We ran r²SCAN on r²SCAN+rVV10 geometries on an unsupported 6-cation-layer HfO₂ (101) slab cleaved from the tetragonal P42/nmc phase (indexed on a 3.6 × 3.6 × 5.2 Å cell, bare, doped with 1 Nb for Hf and 1 N for O per 45 Å² cell, dopants in the outermost cation layer) (remark: the same calculation in r2SCAN+rVV10 missed its lab check; the doped film is only metastable; the doped film is only metastable with the dopants in the middle) and found that its segregation energy from the film's middle (negative if favorable) is -0.325 eV per Nb. When the reaction O-H* + Hf(NMe2)4 → O-Hf(NMe2)3* + HNMe2 (first ligand exchange) on hydroxylated hexagonal La₂O₃(0001) (10.0 OH nm⁻²) (1.20 nm² cell) is calculated with transition-state theory on rev-vdW-DF2//r²SCAN+rVV10 (remark: r2SCAN+rVV10 missed its lab check on barriers; the products lie above the transition state), the common logarithm of the rate constant in s⁻¹ for the adsorbed reactant to cross the barrier at 100 °C is 11.5, the common logarithm of the rate constant in s⁻¹ for the adsorbed reactant to cross the barrier at 200 °C is 11.7, the common logarithm of the rate constant in s⁻¹ for the adsorbed reactant to cross the barrier at 300 °C is 11.8 and the common logarithm of the rate constant in s⁻¹ for the adsorbed reactant to cross the barrier at 400 °C is 11.9. We ran rev-vdW-DF2 on solid Li8(OtBu)8 (molecular crystal, space group I-4, 1 formula unit per primitive cell) (remark: the crystal's structure is less sure, from a coarse mesh) and found that its average Li–O bond length is 1.921 Å, its mean bridged Li-Li distance is 2.463 Å, its shortest nonbonded H...H distance between molecules is 2.39 Å, its shortest non-bonded C...H distance between molecules is 2.99 Å and its shortest nonbonded C...C distance between molecules is 3.73 Å. When the gas-phase reaction Cr(C6H6)(CO)3 → Cr(CO)3 + C6H6 is calculated with r²SCAN-D4//PBE0-D3(BJ) (remark: not checked against measurements; a ground state's spin is unsure), the bond dissociation enthalpy, ΔH_298 is 308.3 kJ mol⁻¹. We ran ωB97M-V//ωB97X-D3(BJ) on the gas-phase dissociation Ru(CO)4(NMe3) → Ru(CO)4 + NMe3 (remark: not checked against measurements) and found that its bond dissociation energy at 0 K is 1.05 eV. We ran rev-vdW-DF2 on the reaction Mo(N(CH3)2)(NH3)* → Mo(N(CH3)2)(NH2)* + H* on Mo/N-terminated β-Mo2N(001) and found that its stretched N-H bond length in the TS geometry (bond breaking) is 1.34 Å, its absolute value of the transition-state imaginary frequency, frozen slab is 1143 1/cm, its net Bader charge on the adsorbate in the activated complex is -0.33 e and its zero-point energy contribution to the forward activation barrier is -0.17 eV. When a Si atom (bonded to N and 3 C) of intact adsorbed SiMe3(NMe2) on pristine α-Al₂O₃(0001) (coverage 0.73 per nm²) is calculated with HSE06 ΔSCF on r²SCAN+rVV10 geometries (remark: its lab check passed, but had no case like this), the Si 2p3/2 BE (vs. E_vac of the adsorbate-free surface, one-point calibration to experiment) is 106.24 eV. When wurtzite AlN with 8.33% Ga and 8.33% La on the cation sublattice (stress-free, one quasi-random Al40Ga4La4N48 cell, single domain) is calculated with HSE06 hybrid DFT (remark: not checked against measurements), the e33 is 1.49 C/m2, the e31 is -0.54 C/m2, the e15 is -0.47 C/m2 and the e31,eff of a substrate-clamped thin film is -1.03 C/m2. We ran PBE0-D3(BJ) on gaseous BF3(SMe2) and found that its permanent dipole moment is 5.25 D, its E_HOMO is -8.23 eV, its calculated E_LUMO − E_HOMO is 7.80 eV, its ZPE is 236.0 kJ mol⁻¹, its absolute entropy at 298 K (standard state) is 388 J/(mol K) and its harmonic ν̃ of the most intense IR band is 606 1/cm. When interstitial As at the Σ7 (321)[-111] symmetric tilt grain boundary in diamond-cubic Si (charge 0, one solute atom per 1.66 nm²) is calculated with HSE06 hybrid DFT (remark: not checked against measurements), the segregation energy at the most stable site, relative to an interstitial site in bulk Si (negative = favorable segregation) is -3.47 eV. When Y at the Si position in zincblende SiGe (an ordered alloy, net spin 1 μB at charge 0 and 0 μB at charge -1) is calculated with HISS (remark: such barriers missed their lab check, and real ones can be far lower), the Marcus barrier for hole capture in charge state -1 is 0.28 eV. We ran DFT (PBEsol) on Rh on Cu's site at the 1/2⟨110⟩ edge dislocation in Cu (Fm-3m) (Burgers vector 1/2⟨110⟩, line along ⟨112⟩, glide plane (111), one defect per 8.7 Å of line) and found that its nearest-neighbor distance of Rh at the dislocation core is 2.49 Å, its Löwdin atomic charge of Rh at the dislocation core is -0.40 e, its distance of the lowest-energy site from the dislocation core centre is 4.3 Å and its excess Voronoi volume of the lowest-energy site, evaluated in the undecorated dislocation core is 5.9 %. We ran PBE0-D3(BJ) on r²SCAN+rVV10 geometries on the reaction Si-CH3 + H2O → Si-OH + CH4 of one molecule with one Si-CH3 bond in amorphous Si₃₆N₂₂C₂₈H₅₄ (SiCN:H, [H] = 39 at.%) (mean over 3 typical bonds) (remark: barely checked against measurements; the glass is a bond-switching model; probably about 0.2 eV too low, to judge by coupled cluster on molecules) and found that its reaction barrier measured from the free molecule and the empty glass is 1.97 eV and its reaction barrier measured from the molecule's most stable state beside the bond is 2.47 eV. When the gas-phase reaction Ru(C2H5)Cp(CO)2 + cyclo[CH2SiH2CH2SiH2] → Ru(CH2SiH2CH2SiH2CH2CH3)Cp(CO)2 (second reactant: a molecular model of a carbosilane ring of two Si; surface modeled: a low-k organosilicate) is calculated with PW6B95-D3(BJ)//ωB97X-D3(BJ) (remark: not checked against measurements; part of the path wasn't followed, so the barrier may be higher), the enthalpy change at 298 K from the separated reactants to the singlet activated complex of step 1 of 2 is 215.5 kJ mol⁻¹. We ran r²SCAN-D4//ωB97X-D3(BJ) on the gas-phase dissociative electron attachment e⁻ + FeCp → Fe + Cp⁻ (remark: not checked against measurements; a ground state's spin is unsure) and found that its thermodynamic threshold energy at 0 K is 1.21 eV. We ran ωB97M-V//ωB97X-D3(BJ) on the gas-phase dissociation Rh(CO)(NO)⁺ → Rh(CO)⁺ + NO (remark: not checked against measurements; unsure, as CCSD(T) disagrees; the double hybrid and the other functionals disagree) and found that its energy change on dissociation at 0 K is 1.34 eV. When the gas-phase reaction SiCl3OCH(CH2N(CH3)2)(CH3) → CH3N(CH3)CH2CHCH2 + SiCl3OH is calculated with rev-vdW-DF2//PBE0-D3(BJ) (remark: the same calculation in ωB97M-V missed its lab check on main-group barriers), the ΔH‡_298 (single step) is 194.1 kJ mol⁻¹. When an O atom (neighbours Zn at 1.88 Å (which has 4 O), Ga at 1.91 Å (5 O), In at 2.09 Å (6 O)) in non-crystalline InGaZnO₄ formed by cooling at 3 kelvin per picosecond (defect-free, quenched sample 3, 1 eV broadening, energy scale calibrated to ZnO's measured peak) is calculated with r²SCAN with half a core hole (remark: such values missed their lab check; a learned potential made the glass), the onset energy of the oxygen K-edge NEXAFS spectrum at the 0.25 Mb level is 531.88 eV, the O K-edge XAS centroid (528–548 eV) is 538.87 eV, the O K-edge XAS peak position (1st of 2 peaks) is 534.5 eV and the O K-edge absorption peak energy (2nd of 2 peaks) is 536.8 eV. When the gas-phase ligand exchange ScCl3 + Zn(C2H5)2 → Sc(C2H5)Cl2 + Zn(C2H5)Cl is calculated with collision-limit rate theory on PBE0-D3(BJ)//ωB97X-D3(BJ) (remark: not checked against measurements; no saddle was found, and the real rate may be far lower), the upper bound on log10 k_HPL at 100 °C (k in cm³/molecule/s) is -13.7, the upper bound on log10 k_HPL at 200 °C (k in cm³/molecule/s) is -12.6, the upper bound on log10 k_HPL at 300 °C (k in cm³/molecule/s) is -12.0 and the upper bound on log10 k_HPL at 400 °C (k in cm³/molecule/s) is -11.5. When B20 PdGa (r2SCAN structure) is calculated with DFT (PBEsol), the average carrier speed at the Fermi level is 6.79 ×10⁵ m/s. We ran r²SCAN + SOC + Boltzmann transport with a constant mean free path on AuCd₃ (#185) (r2SCAN structure) (remark: not checked against measurements) and found that its orbital MR (B ⊥ I, Bλ = 100 T nm, three-axis average) is 8.9 %, its orbital MR (B ⊥ I, Bλ = 1000 T nm, three-axis average) is 110 %, its longitudinal Lorentz-force magnetoresistance Δρ/ρ0 (three-axis mean, B × mean free path = 100 T nm) is 4.6 % and its longitudinal Lorentz-force magnetoresistance Δρ/ρ0 (three-axis mean, B × mean free path = 1000 T nm) is 39 %. We ran DFT-LDA on cation–anion codoped Pca2₁ ZrO₂ (Sc on 12.5% of cation sites, F on 6.25% of anion sites) (stress-free, one quasi-random Zr28Sc4O60F4 cell, single domain, axis 1 the long one and 3 along the polarization as counted from fluorite) (remark: not checked against measurements) and found that its d33 is -2.7 pm/V, its d31 is -0.7 pm/V, its d32 is -2.8 pm/V, its d15 is -2.3 pm/V, its d24 is 7.8 pm/V and its thin-film piezoelectric coefficient d33,f along c, substrate-clamped is -3.91 pm/V. When a N antisite on the Ga site in GaN (net spin 0 μB at charge +2 and 1 μB at charge +1, in a metastable form at charge +1) is calculated with HISS + one-dimensional multiphonon theory with HSE06 coupling (remark: a lower electronic state was found; other routes probably dominate; such values missed their lab check badly, and real capture can be far faster), the direct multiphonon electron capture cross-section at room temperature, charge state +2 is 5.7e-23 cm². We ran DFT (PBEsol) on Si-doped antipolar orthorhombic Pbca ZrO₂ with 6.25% of the cation sites occupied by Si (clamped to the polar phase's (001) plane at +2% biaxial strain, in its own lowest orientation, one quasi-random Zr30Si2O64 cell) (remark: not checked against measurements) and found that its calculated Eg (counting any defect levels) is 3.50 eV. We ran rev-vdW-DF2 on the transition-state structure for C diffusing into the Ru(101̄0) slab (1.4 C atoms/nm², between its most stable site up to 2.15 Å deep and that 2.15 to 4.3 Å deep) and found that its lower of the two C vibrational frequencies perpendicular to the path (host atoms fixed) is 738 1/cm and its frozen-host vibration frequency of the carbon atom for the harder of its two modes transverse to the path is 877 1/cm. When a Si atom (bonded to 2 H and 2 N, and to Co of the surface) of intact adsorbed SiH2(NEt2)2 on uncovered (111) face of CoSi₂ with a terminal silicon–cobalt–silicon trilayer (coverage 0.91 per nm²) is calculated with r²SCAN+rVV10 (remark: partly dissociated, with a bond stretched by over 18%; at best metastable, as a reacted form is lower), the r(Si-H) is 1.48 Å, the length of the shortest silicon–nitrogen bond is 2.07 Å, the distance from Si to its farthest bonded N neighbor is 2.08 Å, the length of the Si-Co bond to the substrate is 2.33 Å and the vertical distance above the highest heavy atom of the adsorbate-free surface is 1.8 Å. We ran ωB97M-V/SMD//B3LYP-D4 on the aqueous cleavage of the Y-O bond of YF2(H2O)-OY(OH)2(H2O) (a cluster model of Y2O3) by HCl (3 further explicit waters, etchant at 1 mol/L, its parts already together, a path on which the metal first binds the new group) (remark: this method missed its lab check; rough, as its top isn't a saddle; the metal has fewer neighbors than in many solids, so may react far more easily than its film; the metal may hold too few waters; ωB97M-V's barriers on metals are below measured ones; forms with a further bridge, which can be much lower, were left out) and found that its gas-phase electronic contribution to the activation free energy at 25 °C is 43.0 kJ mol⁻¹, its continuum solvation contribution to the Gibbs energy of activation at 25 °C is -8.0 kJ mol⁻¹, its zero-point component ΔE_ZPE of the Gibbs activation energy at 25 °C is 7.1 kJ mol⁻¹, its ΔH_therm contribution to ΔG‡(25 °C) is -4.7 kJ mol⁻¹ and its contribution of the entropy of activation to ΔG‡ at 25 °C (−TΔS‡) is 9.4 kJ mol⁻¹. When an O atom (bonded to 2 Ga and 1 Zn; 3.57 Å from the defect) at interstitial H (charge -1; as a hydroxyl; nearest metals Ga at 2.4 Å, Ga at 2.4 Å, Ga at 2.4 Å, Ga at 2.5 Å and Ga at 2.8 Å) in amorphous In-Ga-Zn oxide (In:Ga:Zn = 1:4:1) is calculated with r2SCAN meta-GGA (remark: not checked against measurements; a learned potential made the glass; it may ionize in a larger cell; metals trap two of the electrons, and in HSE06 such forms are almost never as stable as charge +1; without the cell's charged background, about 0.2 eV higher per unit of positive charge; with the core hole its sign may differ), the initial-state contribution to the O 1s binding energy shift from the average over O atoms in the defect-free film is -0.35 eV and the O 1s BE shift (initial state only, same atom, defective minus pristine) is 0.05 eV. We ran HSE06 hybrid DFT on an O vacancy with added NH near the interface of amorphous HfO2 on amorphous InGa3Zn2O8 (0.2 Å into the amorphous HfO2 from interface 1) (remark: one site in one model; one charge is only metastable; the glass itself may hold the carrier; the passivant doesn't stay bonded at the defect; includes a wider rearrangement of the stack; this method missed its lab check) and found that its ε(+3/+2) − E_VBM, a-InGa₃Zn₂O₈ is 2.90 eV and its ε(+2/+1) − E_VBM, a-InGa₃Zn₂O₈ is 3.29 eV. We ran RPBE on the vacancy-mediated Zr self-diffusion jump in Al₃Zr (#221) (4.09 Å jump with fractional vector 1, 0, 0) (remark: not checked against measurements; may depend on the cell's size; another atom leaves its site on the way) and found that its activation barrier for the jump is 4.94 eV. When the etch step (*N)2(*NH)GeF + HF(g) → (*N)2GeF2···*NH2 (HF adding across the Ge-N back bond (to *NH); Ge in place of the reacting Si atom) on β-phase Si₃N₄ (0001) surface functionalized with NH₂ at 6.0 groups/nm² and NH at 6.0 groups/nm² (1.50 nm² cell) is calculated with transition-state theory on rev-vdW-DF2//r²SCAN+rVV10 (remark: r2SCAN+rVV10 missed its lab check on barriers; a higher saddle may lie on the way), the log10 of the elementary-step rate per free surface site in s⁻¹ from the gas at p = 1 Torr and T = 250 °C is -1.1, the log10 of the elementary-step rate per free surface site in s⁻¹ from the gas at p = 1 Torr and T = 600 °C is 0.3, the log10 of the rate constant in s⁻¹ for passage from the adsorbed state through the TS at 25 °C is -5.0, the log10 of the rate constant in s⁻¹ for passage from the adsorbed state through the TS at 250 °C is 2.5 and the log10 of the rate constant in s⁻¹ for passage from the adsorbed state through the TS at 600 °C is 6.5. When the reaction Si-O + CH3OH → Si-OCH3 + H-O of one molecule with one Si-O bond in SiO₂ with an amorphous structure (at one 1.62 Å bond picked as typical, with the attacked Si bonded to 4 O, and the leaving O to 2 Si at an angle of 142° to the bond) is calculated with rev-vdW-DF2 on r²SCAN+rVV10 geometries (remark: barely checked against measurements; a learned potential made the glass; probably about 0.2 eV too low, to judge by coupled cluster on molecules), the reaction barrier measured from the free molecule and the empty glass is 1.14 eV and the reaction barrier measured from the molecule's most stable state beside the bond is 1.56 eV.